interstitial Cu at the Σ5 (210)[001] symmetric tilt grain boundary in diamond-cubic Si, charge 0, one solute atom per 0.99 nm² | HSE06 (remark: not checked against measurements) | solute trapping energy at the most stable trap site relative to an interstitial site in bulk Si, negative if trapped -0.48 eV